Calculated properties

Within r²SCAN molecular dynamics, one impact of a neutral 25 eV Xe atom on monolayer WSe2 (normal incidence, on a line 0.51 Å from Se at the top and 1.48 Å from W 1.7 Å below the top, slab at 0 K, depth measured down from the highest host atom, negative above it) (remark: one trajectory, not a mean) is found to have a kinetic energy of the slab (at 532.7 fs) of 5.57 eV.
Within DFT (LDA), PtSSe/SnS2 heterobilayer (top/bottom) in AbC/CaB stacking, upper layer Se-Pt-S bottom to top (bottom-up stacking notation, uppercase anions, strained into a commensurate 1×1 cell) (remark: not checked against measurements) is found to have an energy relative to AbC AbC stacking of 87.73 meV per unit cell, an interlayer spacing between the facing atomic planes of 3.666 Å and an electrostatic potential step (vacuum above minus below) of -739.1 mV.
Within DFT-r2SCAN, an In atom (bonded to 5 O; 3.72 Å from the defect) at an O vacancy holding two H (charge 0; as two H on metals; the missing O was bonded to 2 In, 1 Ga and 1 Zn; nearest metals In at 2.0 Å, Ga at 2.3 Å, Zn at 2.6 Å, In at 2.6 Å and Zn at 3.5 Å) in InGaZnO4 (amorphous, low density, 4.75 g/cm³) (remark: such values missed their lab check, which had only other elements; a learned potential made the glass; includes a lasting rearrangement of the glass; the sign means little, as η is near 1) is found to have a quadrupole coupling C_Q of ¹¹⁵In of -175 MHz and a field-gradient asymmetry η of 0.95.
Vacancy-assisted iridium migration in RuAl [No. 221] (occupying the Al lattice site, associated with a missing Al atom) was studied in PBEsol on r²SCAN geometries (remark: not checked against measurements; an upper bound; activation energies built on it missed their lab check), where its migration barrier (in all three dimensions) equals 4.05 eV and its top of the highest hop in which the guest moves (above the lowest guest-vacancy pair) equals 2.22 eV.
the exchange reaction InH2(CH3)(g) + SiH4(g) → InH3(g) + SiH3CH3(g) was studied in transition-state theory with Eckart tunneling on CCSD(T)//ωB97X-D3(BJ) (remark: not checked against measurements; its basis overbinds saddles with such heavy atoms, so the barrier is probably too low), where its log10 of the rate constant in cm³ molecule⁻¹ s⁻¹ (100 °C, high-pressure limit) equals -31.3, its log10 of the rate constant in cm³ molecule⁻¹ s⁻¹ (200 °C, high-pressure limit) equals -27.5, its log10 of the rate constant in cm³ molecule⁻¹ s⁻¹ (300 °C, high-pressure limit) equals -25.0 and its log10 of the rate constant in cm³ molecule⁻¹ s⁻¹ (400 °C, high-pressure limit) equals -23.2.
One Ne atom in Ta2O5 in the amorphous state (at one cell's bottleneck, in a ring of 5 Ta and 5 O atoms, centred 1.82 Å from the nearest atom of the undisturbed glass, closest contact Ne to O 2.48 Å, at the transition state) was studied in r²SCAN+rVV10 (remark: a learned potential made the glass; the top is approximate, as no saddle converged), where its harmonic wavenumber of the guest with the glass held still (highest mode) equals 240 cm-1 and its harmonic wavenumber of the guest with the glass held still (2nd highest mode) equals 220 cm-1.
Within ωB97M-V/SMD//B3LYP-D4, the fifth transition state in the aqueous cleavage of the Si-N bond of SiCl(OH)2-NHSiH3 (a cluster model of nitride with leftover Cl) by HF with H3PO4 (3 further explicit waters, etchant at 1 mol/L, its parts already together, associative path; at this point: Si-N breaks) is found to have a Si-N Wiberg bond order (bond to the leaving group) of 0.07, an intrinsic atomic orbital charge on the central Si of 1.82 e and an intrinsic atomic orbital charge on the leaving N of -1.02 e.
Within HSE06 ΔSCF on r²SCAN+rVV10 geometries, a surface Y atom (bonded to 5 O, and to 2 O of the adsorbate; 1.1 Å below the adsorbate-free surface's top heavy atom) beside reacted acetylacetone (enol) (split into C5H7O2 (on Y) and H (on O)) on Y2O3(111) (bixbyite, clean surface) (adsorption density 0.52 nm⁻²) (remark: its lab check passed, but had no case like this; other products may be lower; less sure for a transition metal in a compound) is found to have a core-level Y 3d5/2 binding-energy shift (relative to the substrate's own line) of 0.36 eV.
The boron–aluminum complex (B_C–Al_C) in diamond (C) (charge -1, spin 1/2, about C3v symmetry, nucleus: Al with 3 C at 1.78 Å and 1 B at 1.86 Å, part of the defect, 1.86 Å from the atom with the most spin) was studied in PBEsol on HSE06 geometries (remark: the isotropic part lacks core polarization), where its isotropic ²⁷Al hyperfine coupling a equals 148 MHz and its axial ²⁷Al hyperfine coupling b (A∥ = a + 2b) equals 47.0 MHz.
perovskite (BaTiO3)_8 containing 1 substitutional Zn at Ba positions (space group P4mm, zero stress, pseudocubic axes with a ≤ b ≤ c) was studied in DFT (LDA) (remark: the same calculation in PBEsol on the r2SCAN+rVV10 structure missed its lab check), where its optical permittivity along a equals 6.25, its optical permittivity along b equals 6.25 and its optical permittivity along c equals 5.64.
the aqueous cleavage of the Si-H bond of Si(GeH3)3-H (a cluster model of SiGe) by OH⁻ with N(CH3)4⁺ (3 further explicit waters, etchant at 1 mol/L, its parts already together, associative path) was studied in PBE0-D3(BJ)/SMD//B3LYP-D4 (remark: this method missed its lab check), where its Gibbs energy of the reactant complex relative to the separated reactants (25 °C) equals 20.0 kJ/mol, its Gibbs energy of the first transition state relative to the separated reactants (Si-O forms, 25 °C) equals 50.0 kJ/mol, its Gibbs energy of the intermediate relative to the separated reactants (adduct, 25 °C) equals 29.1 kJ/mol, its Gibbs energy of the second transition state relative to the separated reactants (Si-H breaks and H transfer, 25 °C) equals 76.9 kJ/mol and its Gibbs energy of the product complex relative to the separated reactants (25 °C) equals -52.7 kJ/mol.
Within r²SCAN+rVV10, the clean Al(100) surface after uptake of 9.4 I atoms/nm² (in-plane supercell area: 1.27 nm2) (remark: a rebuilt layer, which a real surface needn't reach) is found to have a mean Bader charge (added I bonded to 2 Al) of -0.74 e and a mean I-Al bond length (added I bonded to 2 Al) of 2.728 Å.
CH4 on p(2×2)-O/Pt(111), 0.25 ML O in fcc hollows (not dissociated, surface concentration 0.94E14 cm-2) was studied in r²SCAN+rVV10, where its net Bader charge on the adsorbate equals 0.02 e and its work function change on adsorption equals -0.18 eV.
Zr [P63/mmc] (in shear on (10-10) along [-12-10], other stresses relaxed) was studied in DFT-r2SCAN (remark: not checked against measurements), where its engineering shear strain at the peak stress equals 8.8 %.
An ordered monolayer of the alkyne C8H6 (R-C≡CH → RCC* + ½ H2, R = phenyl) on bare Rh(111) substrate (surface density 4.02 molecules per nm², 2 in each cell) was studied in rev-vdW-DF2 (remark: not checked against measurements), where its reaction energy per molecule (from the uncoated surface and the gas, negative if favourable) equals -2.41 eV, its reaction energy per area (from the uncoated surface and the gas, negative if favourable) equals -9.7 eV/nm² and its work function of the uncoated surface equals 5.45 eV.
interstitial Be in amorphous Pd80Si20 (largest-void insertion with ionic relaxation, mean of the per-site values) was studied in PBEsol on r²SCAN geometries (remark: not checked against measurements; a learned potential made the glass), where its solution energy (against bulk Be) equals -0.82 eV and its solution energy at the easiest hop's saddle (against bulk Be) equals -0.11 eV.
PtClI(CO)2 + HI → PtI2(CO)2 + HCl (gas-phase protonolysis) was studied in CCSD(T)//ωB97X-D3(BJ) (remark: the same calculation in ωB97M-V missed its lab check on transition metals' reaction enthalpies), where its reaction enthalpy at 298 K equals -53.3 kJ/mol.
An In atom (bonded to 6 O; 3.71 Å from the defect) at an O vacancy with one H 2.3 Å away (charge -1; as H on metal; the missing O was bonded to 3 In and 1 Ga; the metals nearest to the vacant site are Ga at 1.8 Å, In at 2.1 Å, In at 2.3 Å, In at 2.7 Å and Zn at 3.0 Å) in amorphous In-Ga-Zn oxide (In:Ga:Zn = 3:1:2) was studied in DFT-r2SCAN (remark: such values missed their lab check, which had only other elements; a learned potential made the glass; the structure isn't a minimum in HSE06; it may ionize in a larger cell; metals trap two of the electrons, and in HSE06 such forms are almost never as stable as charge +1), where its quadrupole coupling C_Q of ¹¹⁵In equals 158 MHz and its field-gradient asymmetry η equals 0.39.
the reaction Co(acac)3(g) + 2/3 Si3H8(g) → CoSi2(s) + 3 CH3CCH(g) + 6 CO(g) + 43/6 H2(g) (acac: acetylacetonate) was studied in ωB97M-V with measured sublimation enthalpies and rev-vdW-DF2's formation energy of the solid (remark: this method missed its lab check), where its reaction enthalpy at 298 K equals 9.22 eV.
the reaction AlH2(CH3O)* → AlH(CH3O)* + H* on Al-terminated D023-ZrAl3(110) was studied in rev-vdW-DF2, where its Al-H distance in the transition state (breaking bond) equals 3.17 Å, its magnitude of the transition state's imaginary frequency (rigid slab) equals 311 cm-1, its net Bader charge on the adsorbate in the transition state equals -1.23 e and its zero-point correction to the forward barrier equals -0.06 eV.
Within DD-PBE0 on HSE06 geometries, Se on C's site in 4H-SiC [P63mc] (4H polytype, charge +1, spin 1/2, on the hexagonal site of C, about Cs symmetry, nucleus: Si with 4 C at 1.88 to 1.90 Å, 2.68 Å from the atom with the most spin) (remark: the isotropic part lacks core polarization) is found to have an isotropic ²⁹Si hyperfine coupling a of 3.68 MHz and an axial ²⁹Si hyperfine coupling b (A∥ = a + 2b) of -2.03 MHz.
Within DFT-r2SCAN, C on O's site next to F on O's site in alpha-Al2O3 [R-3c] (charge -3, atom: Al with 1 F at 1.89 Å, 2 O at 1.89 to 1.96 Å and 1 C at 2.07 Å, part of the defect) (remark: leaves out electrons in basins with no nucleus) is found to have a Bader charge of Al (ground state) of 2.22 e and a change in the Bader charge of Al (from the perfect crystal) of -0.29 e.
Within DFT-HSE06, interstitial O near the interface of amorphous HfO2 on amorphous InGa3Zn2O8 (1.0 Å into the amorphous InGa3Zn2O8 from interface 2, bonded to 1 Hf + 1 In + 2 O at charge +2, bonded to 2 Hf + 1 In at charge -2) (remark: one site in one model) is found to have a net spin moment (charge state +2) of 0.00 μB, a length of the O atom's shortest bond, to O (charge state +2) of 1.388 Å and an intrinsic atomic orbital (IAO) charge of the O atom (charge state +2) of -0.02 e.
Within DFT-PBEsol, diffusion of the pair of substitutional S and a vacancy on Si sites along the coincidence interface of Si-terminated NiSi2(111) with Si-terminated 3C-SiC(111) (matched at 9:13 surface cells, rotated by 13.9°, SiC strained by 2.9% and 2.9%) (remark: the same calculation in r2SCAN missed its lab check; an idealized interface) is found to have a segregation energy from the same defect in bulk NiSi2 (negative if bound) of -0.68 eV.